Calculated properties

1. Li8FeCo7Ge8 in P-4m2, #115, double counting: fixed, bands: r2scan, kelvin: 600: r²SCAN+DMFT at 600 K with a fixed double counting magnetic ions' share of the states at the poorer edge of the gap by DMFT, taken as 0 if there is no gap or a wide band sets it 0.00 %
2. Ca4Fe5VO14 in Pma2: r²SCAN gain of a non-collinear order over the lowest collinear one 11.8 meV per magnetic atom, gain of a non-collinear order with the crystal held 12.8 meV per magnetic atom, gain of a non-coplanar order over the lowest flat or collinear one 0.0 meV per magnetic atom, gain of the lowest order found, collinear or not, over the try's own 11.8 meV per magnetic atom, angle between the nearest spins that lie on no one line 140 °, net moment per magnetic atom with spins free to turn 0.44 μB
3. Ni2MoO5 in P-1: r²SCAN+U volume 11 Å³/atom
4. LiMnF4 in P21/c, #14: HSE calculated least direct gap 4.28 eV, density 3.43 g/cm³, energy above competing phases -13 meV/atom
5. Fe5SiB2 in I4/mcm, double counting: fixed, bands: r2scan, kelvin: 600: r²SCAN+DMFT at 600 K with a fixed double counting magnetic ions' share of the states at the poorer edge of the gap by DMFT, taken as 0 if there is no gap or a wide band sets it 0.00 %
6. magnesium telluride(10-12) slab in P6422, #181: r²SCAN+rVV10 surface energy 0.3 J/m2
7. Hf2Zr2Mn6InGa in P-3m1, #164: r²SCAN calculated band gap 0.0 eV
8. CrSi4O11 in P21, #4: r²SCAN+U+rVV10 shear modulus 17.8 GPa, Young's modulus 45.7 GPa
9. CaZnUO5 in Pm, #6: r²SCAN calculated least direct gap 0.53 eV
10. Li2B3O2N2F in Cmc21: r²SCAN shear modulus 151 GPa, Young's modulus 360 GPa
11. YCu3O6 in P6/mmm: r²SCAN formation energy -1.2 eV/atom
12. MgPtGa in P63/mmc: the relaxation of a second structure type (r²SCAN) calculated functional's gap in the half-Heusler form 0.00 eV
13. Ba4MnFeWSbO12 in P42mc, #105: r²SCAN formation energy -2.5 eV/atom
14. SrAgAuGe in I4/mmm, #139: r²SCAN volume 24 Å³/atom
15. Mn4Zn5Ga in P4/m, #83: r²SCAN largest atomic moment 3.66 μB, magnetisation 0.00 T, size of the spin polarisation at Fermi level 0.00 %, lead of parallel spins over the best other order -15 meV per magnetic atom
16. SrY2ZnO5 in Pnma: r²SCAN volume 13 Å³/atom